DFT results

According to r2SCAN+rVV10, the Tl2PtCl6 (110) surface (Fm-3m) (top layer 2 Cl, then Tl2PtCl2) has a perpendicular relaxation of the outermost chlorine atoms away from the slab's central plane of -0.05 angstrom.

According to DFT (r2SCAN), a neutral Ag-site vacancy in ε-Ag2V4O11 (Ag-rich chemical potentials) has an energy of formation of 1.55 eV.

According to r2SCAN+U, a neutral Al vacancy in AlMoO(PO4)2 (P4/ncc) (Al-rich) has an energy of formation of 13.05 eV.

According to DFT (r2SCAN), Ga3AlN4 (Pm) has a minimum Al–N interatomic distance of 1.89 angstrom and a minimum Ga–N interatomic distance of 1.94 angstrom.

At the r2SCAN with HSE06 band edges level, P on Si's site in breyite (CaSiO3) (P-1) (site 2i at 0.27 0.77 0.98) (remark: further charges may be stable) shows a trap level E_t − E_v (1+/1-) of 5.00 eV and a trap depth E_c − E_t (1+/1-) of 1.59 eV.

At the hybrid DFT (HSE06) level, the vacancy–Sb complex (V_Sn–Sb_Sn) in rutile SnO2 (remark: Sb_Sn–v_Sn can rearrange into a lower defect) shows a metastable trap level E_t − E_v (1-/2-) of 1.70 eV and a metastable trap depth E_c − E_t (1-/2-) of 1.14 eV.

According to DD-RSH-CAM, interstitial Li in cubic BaF2 (Fm-3m) (remark: further charges may be stable) has a trap level E_t − E_v (1+/0) of 10.60 eV and a trap depth E_c − E_t (1+/0) of 1.86 eV.

According to DFT (r2SCAN), a dilute Mn impurity in SrNi4Sn2 (I4/mcm) (remark: it replaces Ni; with a chemical potential of 0.0 eV for the replaced atom) has a solution energy E_sol (elemental solute reference) of 0.01 eV.

According to DFT (r2SCAN), the BaSr2O3 (10-10) surface (P-3m1) (top layer O (out of SrO), then Sr (out of SrO) and BaO) has a perpendicular relaxation of the outermost oxygen atoms away from the slab's central plane of -0.47 angstrom.

At the r2SCAN with HSE06 band edges level, substitutional F on the Se site in BiCuOSe (P4/nmm) (defect formation energy minimized over growth conditions) shows a defect formation energy at the valence band maximum (q = +1) of 0.57 eV, a defect formation energy at the valence band maximum (q = 0) of 1.71 eV and a defect formation energy at the valence band maximum (q = -1) of 2.89 eV.

According to r2SCAN with HSE06 band edges, Re on Zn's site in wurtzite ZnO (P63mc) (remark: further charges may be stable) has a number of unpaired electrons per defect of charge +3 of 2 and a number of unpaired electrons per defect of charge +2 of 1.

According to DFT (r2SCAN), Y2GeO5 (C2/c) has an E_above_hull of 0.0 meV/atom, a cohesion energy of 6.47 eV per atom and a mass per unit volume of 4.86 g cm⁻³. Experiment gives Y2GeO5 (phase not stated) a density of 4.83 g/cm³.